Simulation summary

Mg3Sb2As2P2 [Cmm2], superlattice, 1/1 stacking by vdW-DF-cx -> mean atomic volume 27.4 Å³/atom
SnGeSeTe [P4mm] by PET-OMat-S (machine-learned potential) -> mean atomic volume 28.7 Å³/atom